amorphous HfO2 with 6.7 OH per nm², reaction O-ZrCl3* + H2O → O-ZrCl2(OH)* + HCl (co-reactant's ligand exchange; following O-H* + ZrCl4 → O-ZrCl3* + HCl; the grafted Zr is bonded to one O and one OH of the surface), 1.19 nm² cell by r2SCAN+rVV10 (remark: this method missed its lab check on barriers; a higher saddle may lie on the way; one patch of a glass that a learned potential made; the barrier may be largely the molecule's release from another site; the saddle may be that of another motion) → transition-state energy above the adsorbed reactants 1.19 eV, barrier height measured from the separated reactants 0.10 eV, ΔE‡_rev (adsorbed products → TS) 0.14 eV, overall Ea (max. rise from any state to a later state, incl. desorption) 1.50 eV
clean wurtzite ZnO(10-10), ordered monolayer of the alcohol C12H26O (R-OH → RO* + H*, R = dodecyl, H* on a surface anion), 2.98 molecules per nm², 1 per cell by BEEF-vdW on rev-vdW-DF2 geometries (remark: not checked against measurements) → reaction energy per molecule relative to the uncoated surface and gas-phase molecules (negative = favorable) -1.80 eV
periclase (MgO), substitutional Ga on the Mg site neighboring an O monovacancy, in its lowest form at each charge by r2SCAN meta-GGA (remark: not checked against measurements) → relaxation volume for q = +1, EF at the VBM 1.4 Å^3, relaxation volume (charge state +1, electron reservoir at the CBM) 11.2 Å^3, minimum dE_f/dε over defect orientations for biaxial tensile strain in the (001) plane, q = +1, EF at the VBM -60 meV/%, max. slope of formation energy vs. (001) biaxial tensile strain across orientational variants of the defect, q = +1, EF = VBM -1 meV/%, strain derivative of the defect formation energy for uniaxial stress along [110] (tensile strain positive), charge state +1, EF at the VBM, minimum over defect orientations -28 meV/%, strain coefficient of the formation energy (tension positive) for uniaxial loading along [110] with free lateral relaxation, most positive over orientations, charge +1, Fermi level at EV -1 meV/%
initially bare Nb(110), after adsorbing 3.3 H per nm², 0.92 nm² cell by r2SCAN+rVV10 (remark: this method missed its lab check on level shifts) → vacuum level relative to the Fermi level 4.59 eV, shift in work function (ΔΦ) caused by the surface modification -0.10 eV
clean bixbyite Y2O3(111) surface, C atom (in C5H7O2; bonded to 3 H and C; one of 2 alike) of reacted acetylacetone (enol) (split into C5H7O2 (on Y) and H (on O)), coverage 0.52 per nm² by r2SCAN+rVV10 (remark: other products may be lower) → d_min(C–H) 1.09 Å, maximum C–H bond length 1.10 Å, carbon–carbon bond length 1.51 Å, vertical position with respect to the top non-H surface atom prior to adsorption 2.2 Å
interstitial H in amorphous In2O3 (in cells of 150 atoms), 150-atom sample no. 6 by HSE06 (relaxed in HSE06) (remark: a learned potential made the glass; not checked against measurements; the RPA puts such levels lower in energy) → (+1/-1) transition level below the conduction band minimum (most stable site for each charge state, hydride only for charge -1) -1.34 eV, energy of the conduction band minimum relative to the (+1/-1) transition level, between each charge state's most favourable site -0.90 eV
amorphous In-Ga-Zn oxide (In:Ga:Zn = 5:1:6), O atom (bonded to 3 In; 2.85 Å from the defect) at an O vacancy holding one H (charge +1; as H on metal; the missing O was bonded to 2 In and 2 Zn; nearest metals Zn at 1.7 Å, In at 2.0 Å, In at 2.6 Å, Zn at 2.8 Å and Zn at 3.0 Å) by r2SCAN meta-GGA (remark: not checked against measurements; a learned potential made the glass; without the cell's charged background, about 0.2 eV higher per unit of positive charge; with the core hole its sign may differ) → initial-state contribution to the O 1s binding energy shift from the average over O atoms in the defect-free film -0.23 eV, defect-induced initial-state shift in the O 1s binding energy of the same atom 0.04 eV
the reaction cyclo[CH2CH2CH2CH2CHCH]* → cyclo[CH2CH2CH2CHCHCH]* + H* on Al/Ru-terminated RuAl(110) by harmonic transition-state theory on RPBE//rev-vdW-DF2 → lg(k_fwd/s⁻¹) at 200 °C 10.6, lg(k_fwd/s⁻¹) at 300 °C 10.9, lg(k_fwd/s⁻¹) at 400 °C 11.2, log₁₀(k_−1/s⁻¹), reverse step, per site with θ = 1 for each reacting adsorbate, T = 300 °C 8.3, log10 of the reactive sticking coefficient at 300 °C -5.9
amorphous In-Ga-Zn oxide (In:Ga:Zn = 1:2:1), O atom (neighbours Ga at 1.80 Å (which has 4 O), Ga at 1.83 Å (4 O), Zn at 1.94 Å (4 O)), defect-free, quenched sample 5, 1 eV broadening, energy scale calibrated to ZnO's measured peak by LAK with a full core hole on r2SCAN geometries (remark: such values missed their lab check; a learned potential made the glass) → oxygen K-edge XAS onset (0.25 Mb cross-section threshold) 532.42 eV, center of gravity of the O K-edge absorption from 528 to 548 eV 538.91 eV, oxygen K-edge absorption peak energy (1st of 2 peaks) 535.7 eV, O K-edge NEXAFS peak energy (2nd peak out of 2) 541.2 eV
cristobalite-like GeSe2 (I-42d, #122), Pt interstitial, with the pure elements as reservoirs by HSE06 hybrid DFT (remark: a lower state may be missing; a hybrid suits this metal reservoir poorly; not checked against measurements) → midgap formation energy 0.58 eV, ground-state defect charge for EF − EV = Eg/2 0.00 e, defect formation energy ΔHD,q (q = +2, EF = EV) -0.45 eV, defect formation energy ΔHD,q (q = +1, EF = EV) -0.13 eV, defect formation energy ΔHD,q (q = 0, EF = EV) 0.58 eV, defect formation energy ΔHD,q (q = -2, EF = EV) 4.37 eV
the gas-phase protolysis MoO2(acac)2 + N2H4 → MoO2(NH2NH)(acac) + Hacac, Hacac: acetylacetone (enol), acac: acetylacetonate by ωB97M-V//ωB97X-D3(BJ) (remark: this method missed its lab check on transition metals' reaction enthalpies) → enthalpy change of the reaction at 298 K 48.1 kJ mol⁻¹, ΔG_rxn (100 °C, 1 bar) 38.9 kJ mol⁻¹, ΔG_rxn (200 °C, 1 bar) 35.9 kJ mol⁻¹, ΔG_rxn (300 °C, 1 bar) 32.8 kJ mol⁻¹, ΔG_rxn (400 °C, 1 bar) 29.6 kJ mol⁻¹
β-Ga2O3 (C2/m), C on O's site next to Fe on Ga's site, charge +1, spin 2, on the Ga site with 6 O at a mean 2.00 Å and the O site with 3 Ga at a mean 1.87 Å, about Cs symmetry, nucleus: C with 1 O at 1.44 Å, 2 Ga at 1.99 Å and 1 Fe at 2.09 Å, part of the defect, 2.09 Å from the atom with the most spin by PBEsol on HSE06 geometries (remark: may be spin-contaminated) → isotropic ¹³C hyperfine coupling constant -8.70 MHz, axial component b of the carbon-13 hyperfine tensor (A∥ = a + 2b) -4.31 MHz, Voronoi spin population of the atom -0.142 electrons